Calculated properties

Compound	Symmetry	System	Theory	Remark	Result
gaseous NbF5	-	name: niobium pentafluoride	r2SCAN-D4//ωB97X-D3(BJ)	not checked against measurements	vertical ionisation energy (VIE) 13.97 eV; adiabatic ionisation energy 13.21 eV; VEA 0.81 eV; EA_ad 1.54 eV; vertical detachment energy (VDE) of the anion 2.10 eV
AlH(CH3)2Cl* + TiCl3* ⟶ Ti(CH3)Cl3* + AlH(CH3)Cl* step at the Al-terminated γ-TiAl (110) slab	-	-	harmonic transition-state theory on r2SCAN+rVV10//rev-vdW-DF2	the same calculation in rev-vdW-DF2 missed its lab check on barriers; a bond is so stretched that an adsorbate may be little more than its pieces; the energy of spin polarization is rev-vdW-DF2's; the slab's lower magnetic state isn't used	log10 of the forward rate constant in s⁻¹ at 200 °C, per site at unit coverages 5.0; log10 of the forward rate constant in s⁻¹ at 300 °C, per site at unit coverages 6.2; log10 of the forward rate constant in s⁻¹ at 400 °C, per site at unit coverages 7.1
clean Si(001)-2×1, strained by −3.0% in its plane	-	reaction As (adatom) + Si (top layer) → As (top layer) + Si (adatom) (an adatom's exchange into the top layer), 2.22 nm² cell	transition-state theory on r2SCAN+rVV10	not checked against measurements; a bare dimer is flat rather than buckled in some state	log10 of the rate constant in s⁻¹ at 400 °C 4.4; log10 of the rate constant in s⁻¹ at 600 °C 6.3; log10 of the rate constant in s⁻¹ at 800 °C 7.5; log10 of the rate constant in s⁻¹ at 1000 °C 8.4
β-Ga2O3 (C2/m) with Zr on 2.5% of the Ga sites (9.5×10²⁰ cm⁻³)	-	periodic array of neutral dopants, site beside 6 O, at the undoped r2SCAN lattice, no spin-orbit coupling	HSE06 on r2SCAN geometries	not checked against measurements	change in VBM energy due to doping, with the host atom cores as reference -0.039 eV; remaining spectral weight at the top of the valence band 96 %; VBM weight on Zr 0.0 %; doping-induced conduction band edge shift (aligned at the host cores) -0.058 eV; retained spectral weight at the conduction band minimum (CBM) 97 %; Zr contribution to the conduction band minimum 0.5 %
Sn-doped orthorhombic Pbcn HfO2 with 18.8% of cation sites doped	-	unstressed, disorder represented by a single Hf26Sn6O64 quasirandom cell	HSE06 on r2SCAN+rVV10 geometries	not checked against measurements	shift of the highest occupied level from its position in the polar Pca2_1 phase, using anion alignment -0.36 eV; conduction-band offset relative to the polar Pca21 phase (anion-aligned) 0.23 eV
the fourth transition state in the aqueous cleavage of the Al-O bond of Al(OH)2(H2O)-OSi(OH)3 (a cluster model of a silicate of Al) by oxalic acid	-	3 further explicit waters, etchant at 1 mol/L, a path on which the metal first binds the new group; at this point: Al-O breaks	B3LYP-D4/C-PCM	-	Al–O_LG distance (LG: leaving group) 3.043 Å; magnitude of the imaginary wavenumber 38 1/cm
single scandium adatom on suspended monolayer PtSe2 (1T polytype) without defects	-	-	HSE06+rVV10 on r2SCAN+rVV10 geometries	the same calculation in r2SCAN+rVV10 missed its lab check; may not be converged	energy of the transition state for crossing the sheet, with the free atom as zero -3.87 eV
unpassivated, adsorbate-free Si(001) surface, 2×1	-	reaction NH3(g) → NH2* + H* (dissociative adsorption) at the two atoms of one dimer (bare Ge and bare Ge), 2.36 nm² surface cell	r2SCAN+rVV10	-	zero-point vibrational energy (ZPVE) correction to the TS energy, relative to the separated reactants -0.07 eV; ZPE(product) − ZPE(separated reactants) -0.04 eV
hydroxylated monoclinic HfO2(-111), with 2.3 terminal OH and 2.3 bridging OH per nm²	-	Al atom (bonded to 3 C, and to O of the surface) of intact adsorbed AlEt3, coverage 0.76 per nm²	r2SCAN ΔSCF on r2SCAN+rVV10 geometries	its lab check passed, but had no case like this; its calibration, in a metal, may not carry over; a bond of the surface opens	Al 2p3/2 XPS binding energy referred to the vacuum level of the surface before adsorption and calibrated to a single measured peak 77.33 eV
SrTiO3/CaTiO3 superlattice (perovskite structure, (001) orientation)	-	1 and 1 cation planes in turn, stress-free, space group Pmc21	r2SCAN+rVV10	not checked against measurements	⟨Sr–X⟩ bond length 2.661 Å; minimum bond length around Sr 2.480 Å; effective coordination number (ECN) of strontium 9.8; maximum displacement of strontium atoms from their ideal sites 0.04 Å; ⟨Ca–X⟩ bond length 2.540 Å; minimum bond length around Ca 2.406 Å
Si(100) (2×1) surface with two H per dimer, one on each dimer atom	-	reaction Si-H* + Si(OEt)4 → Si-Si(OEt)3* + EtOH (ligand exchange on a hydrogen-ended surface), 1.18 nm² surface cell	r2SCAN+rVV10	not checked against measurements	adsorption energy prior to reaction, negative for binding -0.56 eV; net reaction energy including product desorption, from separated reactants to separated products 0.74 eV; energy of reaction from isolated reactants to isolated products, at the best site identified 0.66 eV; E_rxn with the gaseous product still adsorbed, relative to the separated reactants 0.38 eV; product desorption energy 0.35 eV
wet-etch step in which HF and H3O⁺ in water jointly break the Ti-O bond of the TiO2 cluster model TiF3-OTi(OH)3	-	pathway with the new ligand coordinating to the metal first, 3 additional explicit waters, preformed etchant complex at 1 mol/L	ωB97M-V/SMD//B3LYP-D4	this method missed its lab check; includes the metal's uptake of water; the metal may hold too few waters; forms with a further bridge, which can be much lower, were left out	ΔG of the reactant complex vs. separated reactants (25 °C) -44.6 kJ/mol; ΔG‡(TS1) vs. separated reactants (Ti–F formation + H transfer, 25 °C) -29.9 kJ/mol; G_rel of the intermediate after coordination of a new non-water ligand to the metal and before bond cleavage (25 °C, reference: separated reactants) -83.8 kJ/mol; Gibbs free energy of TS2 (Ti–O bond cleavage) relative to the separated reactants at 25 °C -42.1 kJ/mol; ΔG(separated reactants → product complex) at 25 °C -55.8 kJ/mol
an isolated pair of neutral Os and Pt atoms	-	lowest electronic state found, the interaction energy over the bare nuclei's repulsion	scalar-relativistic r2SCAN	not checked against measurements	φ(r = 0.45 Å) 0.0410; φ(r = 0.5 Å) 0.0318; φ(r = 0.6 Å) 0.0195; φ(r = 0.7 Å) 0.0125; φ(r = 0.8 Å) 0.00820; φ(r = 0.9 Å) 0.00544
reaction Mo(N(CH3)2)2(NH3)* → Mo(N(CH3)2)2(NH2)* + H* on Mo/N-terminated β-Mo2N(001)	-	-	harmonic transition-state theory on rev-vdW-DF2	this method missed its lab check on barriers; the barrier may be too low, as DFT didn't follow the whole path	log10 k_fwd (s⁻¹) at 200 °C 5.4; log10 k_fwd (s⁻¹) at 300 °C 6.6; log10 k_fwd (s⁻¹) at 400 °C 7.4; log10 of the reverse rate constant in s⁻¹ at 300 °C, per site at unit coverages 2.5
dissociative electron attachment to gas-phase GeCl3(NiPr2) forming NiPr2⁻ and GeCl3	-	-	PBE0-D3(BJ)//ωB97X-D3(BJ)	not checked against measurements	0 K thermochemical threshold energy 2.24 eV
adsorbate-free Ru(0001)	-	surface Ru atom (bonded to 9 Ru, and to Mo of the adsorbate; 0.1 Å above the adsorbate-free surface's top heavy atom; one of 2 alike) beside the adsorbed product of the step MoCl3* → MoCl2* + Cl* (earlier: MoCl5 dissociates at its bond to Cl, then the fragment gives Cl to the face), areal coverage of 0.99 per square nanometer	RPBE ΔSCF on r2SCAN+rVV10 geometries	its lab check passed, but had no case like this; the product may have lower forms	Ru 3d5/2 BE (vs. EF, one-point calibration to experiment) 279.89 eV; Ru 3d5/2 binding energy shift relative to the substrate peak -0.10 eV
the reaction SiH3F* → SiH3* + F* on Si-terminated TaSi2(10-12)	-	-	harmonic transition-state theory on r2SCAN+rVV10//rev-vdW-DF2	the same calculation in rev-vdW-DF2 missed its lab check on barriers	log10 k_fwd (s⁻¹) at 200 °C 7.0; log10 k_fwd (s⁻¹) at 300 °C 8.0; log10 k_fwd (s⁻¹) at 400 °C 8.7; log10 of the reverse rate constant in s⁻¹ at 300 °C, per site at unit coverages 7.8; log10 γ at 300 °C, γ = reaction probability per gas-surface collision -0.1
Sc-substituted β-Ga2O3 (C2/m, Sc on Ga sites, Sc/(Sc+Ga) = 8.33 at.%, 3.2×10²¹ cm⁻³)	-	neutral impurity under periodic boundary conditions, site surrounded by 6 O, cell held at the undoped r2SCAN lattice, without spin-orbit coupling	HSE06 on r2SCAN geometries	not checked against measurements	centre of the Sc d level in the conduction band measured from the top of the valence band 7.40 eV; lower edge of the resonant Sc d level in the CB with respect to the VBM 7.11 eV; upper edge of the scandium d resonance in the conduction band with respect to the valence-band maximum 7.86 eV; Sc d-level occupancy (level in the CB) 0.0 %; Sc character of the Sc d level in the conduction band 73 %
dissociation of C6H6O into H⁺ and C6H5O⁻ in aqueous solution	-	ligand, in any protonation state: phenolate	r2SCAN-D4/SMD//B3LYP-D4 with 12 explicit outer waters	the method's mean absolute error on like measurements is 2.0 log units	negative base-10 logarithm of the acid dissociation constant at 25 °C 6.1
unsupported (112) nanosheet comprising 8 cationic layers of t-Hf0.5Zr0.5O2 (P42/nmc)	-	indexed using lattice parameters 3.6, 3.6 and 5.2 Å, alternating planes of hafnium and zirconium, uptake of 3 NH3 per 37 Å² cell on each face	r2SCAN+rVV10	not checked against measurements; it may have no barrier to the lower form; only metastable	average M–NH2 bond length for surface NH2 coordinated to 1 cation 2.13 Å; average Bader charge per surface NH2 with 1 cation neighbor -0.65 e; average Bader charge q of non-cation-bound NH3 at the surface 0.01 e; average M–NH3 bond length for surface NH3 coordinated to 1 cation 2.38 Å; average Bader charge per surface NH3 with 1 cation neighbor 0.05 e; mean surface M–(μ_3-O) bond distance 2.12 Å
HCl adsorbed on the Cl-precovered (8.6 nm⁻²), Al/Sc-terminated Al3Sc(111) surface	-	surface cell area 1.16 nm²	rev-vdW-DF2	-	total net Bader charge summed over the adsorbate atoms -0.02 e; ΔΦ (after minus before adsorption) 0.13 eV; highest harmonic vibrational frequency of the adsorbate 2724 1/cm
the gas-phase reaction [BH2(NH2)]2 → 2 BH2(NH2)	-	-	a collision-limit estimate on ωB97M-V//PBE0-D3(BJ)	not checked against measurements	log10(k∞,max/s⁻¹) at 200 °C 12.1
clean copper (111) surface	-	reaction AlH3(NMe3) → AlH3* + NMe3* (AlH3(NMe3) = trihydrido(trimethylamine)aluminium), 0.88 nm² surface unit cell, gas-phase pressure of 10 Pa	transition-state theory on rev-vdW-DF2//r2SCAN+rVV10	this method missed its lab check on sticking probabilities; the saddle may be that of another motion; with estimated vibrations	log10 of the rate constant from the adsorbed state in s⁻¹ at 250 °C 5.9
bixbyite In2O3	Ia-3	interstitial Ar	r2SCAN	-	argon Bader net charge at a total defect charge of 0 -0.03 e